First-principles data

DFT-LDA run on α-PbO₂-type (TiO₂)_16 cell with La occupying 1 and Sb occupying 1 of the Ti positions, lowest arrangement found, stress-free (remark: the same calculation in r2SCAN+rVV10 missed its lab check; the rutile cell is partly reconstructed; the rutile cell can't hold a distortion that may lower it; the α-PbO2-type cell is partly reconstructed; these methods wrongly put other TiO2 phases below rutile; the α-PbO2-type cell's phonons weren't tested) finished: energy relative to the rutile phase = -62.9 meV per formula unit
GGA-PBEsol run on diffusion of the pair of substitutional W and a vacancy on Ta sites along the (11-21) twin boundary in WC-type TaN (remark: not checked against measurements; not relaxed in its magnetic state) finished: migration barrier in the easiest direction minus the bulk's = -1.60 eV, migration barrier in the easiest direction minus the bulk's, plus the segregation energy = -2.69 eV
r2SCAN molecular dynamics run on monolayer of MoS2, then modified (S replaced by 2 O: 2.9 per nm²), recoil ejection of SO from the surface, kick along the outward normal to the group SO as a whole, which has 2 S-O bonds to the surface and whose S lies 0.87 Å below the highest atom, 1.40 nm² cell at 0 K, one trajectory after a recoil of 2.449 eV, the departing fragment being the kicked atoms with any ligands that hung on them, less any that have broken away (remark: may be off, as the trajectory didn't conserve energy well) finished: kinetic energy of the departing fragment along the normal (at 469.8 fs) = 0.15 eV, kinetic energy of the departing fragment along the normal (at 556.8 fs) = 0.07 eV
optB86b-vdW on r2SCAN geometries run on MoSi₂ (space group I4/mmm), Fe in an interstitial position (Feᵢ) (remark: not checked against measurements; may not be converged with the cell's size) finished: solution energy (against bulk Fe) = 3.16 eV
RPBE on rescaled PBEsol geometries run on Pt (space group Fm3̄m), (11 1̄ 1) facet, unreconstructed, vicinal to (100) (remark: not checked against measurements) finished: work function = 5.47 eV
ωB97M-V/SMD//B3LYP-D4 run on the fifth intermediate in the aqueous cleavage of the Si-N bond of Si(NH2)2F-NHSiH3 (a cluster model of silicon nitride) by HF2⁻ with NH4⁺, 3 further explicit waters, etchant at 1 mol/L, its parts already together, associative path; at this point: adduct finished: Si-O Wiberg bond order (new bond) = 0.64
HSE06 on r2SCAN geometries run on crystalline GaAlAs₂ (P-4m2) with 6.8×10²⁰ cm⁻³ of C impurities at 3.12% As-site occupancy, ordered alloy, periodic array of neutral dopants, at the undoped r2SCAN lattice, no spin-orbit coupling (remark: this method missed its lab check) finished: optical effective mass along c (undoped host with as many holes in rigid bands) = 0.467 m_e, optical effective mass perpendicular to c (undoped host with as many holes in rigid bands) = 0.471 m_e
GGA-PBEsol run on Ag (space group Fm-3m), Al migration by the vacancy mechanism, path: the lowest for long-range travel, on Ag's site, paired with a vacancy of Ag finished: migration barrier = 0.60 eV
PBEsol ΔSCF on r2SCAN+rVV10 geometries run on bare monoclinic HfO2(001), surface Hf atom (bonded to 5 O and H, and to C of the adsorbate; 0.8 Å below the adsorbate-free surface's top heavy atom) beside intact adsorbed AlEt3, coverage 0.95 per nm² (remark: its lab check passed, but had no case like this; the surface is metastable, as it has a lower form; at best metastable, as a reacted form is lower; less sure for a transition metal in a compound) finished: core-level Hf 4f7/2 binding-energy shift (relative to the substrate's own line) = 0.05 eV
HSE06 ΔSCF on r2SCAN geometries run on amorphous ternary oxide containing gallium and zinc in a mole ratio of 1 to 5, Zn atom (neighbours O at 1.91, 1.93, 2.00 and 2.02 Å; nearest metal Zn at 2.78 Å), defect-free, quenched sample 5 (remark: not checked against measurements; a learned potential made the glass) finished: core-level Zn 2p binding-energy shift (relative to its element's mean in the defect-free film) = -0.20 eV
r²SCAN run on amorphous mixed oxide of indium, gallium and zinc in the atomic proportions 4:1:1, O atom (bonded to 2 In and 2 Zn at 2.07 to 2.15 Å), defect-free, quenched sample 7 (remark: such values missed their lab check; a learned potential made the glass) finished: quadrupole coupling C_Q of ¹⁷O = -1.98 MHz, field-gradient asymmetry η = 0.49
HSE run on P vacancy near the Al₂O₃/In-terminated InP(001) interface, 2.0 Å into the InP from interface 1, the upper cation-terminated (001) face of InP against Al2O3, at a site bonded to 4 In (remark: one site in one model; includes a wider rearrangement of the stack; not converged with the cell's size; a charge may be bound only by the small cell; this method missed its lab check) finished: transition level above valence band of InP (0/-1) = 1.26 eV, transition level below conduction band of InP (0/-1) = 0.06 eV, transition level above valence band of amorphous Al2O3 (0/-1) = 2.99 eV, transition level below conduction band of amorphous Al2O3 (0/-1) = 2.44 eV
r2SCAN+rVV10 run on free-standing HfO₂ slab (parent phase: antipolar orthorhombic Pbca, orientation: (001), cation layers: 6), indexed on a 10.0 × 5.2 × 5.0 Å cell, bare, doped with 1 Ti for Hf per 52 Å² cell, dopants in the middle layers (remark: not checked against measurements) finished: mean effective coordination number of Ti = 5.6, mean bond length of Ti = 2.006 Å, mean Bader charge of Ti = 2.33 e, mean change in the bond vectors far from the dopants = 0.01 Å
CCSD(T)//ωB97X-D3(BJ) run on gas-phase dissociative ionization e⁻ + triaz → (CH3)2CHNNNC(CH3)2 + H⁺ + 2 e⁻, parent molecule: the neutral radical of the 1,3-diisopropyltriazenido ligand (remark: not checked against measurements) finished: thermochemical threshold energy at 0 K = 15.05 eV
r2SCAN+rVV10//rev-vdW-DF2 run on the reaction SiBrN(CH3)2* → SiN(CH3)2* + Br* on Si-terminated HfSi(210) (axes b < c < a) (remark: the same calculation in rev-vdW-DF2 missed its lab check) finished: activation barrier from the adsorbed reactant = 0.09 eV
r2SCAN + transition-state theory with a kT/h prefactor run on O-vacancy defect near the SiO₂/Si(001) interface, structure 3, 0.1 Å into the amorphous SiO2 from interface 1, total charge 0, reaction: Si-Si + H2O → Si-OH + H-Si (remark: one path at one site in one model; not checked against measurements) finished: log10 of the zero-point-corrected forward rate per second (at 125 °C) = -7.4, log10 of the zero-point-corrected forward rate per second (at 400 °C) = 1.1, log10 of the zero-point-corrected reverse rate per second (at 125 °C) = -17.0, log10 of the zero-point-corrected reverse rate per second (at 400 °C) = -4.6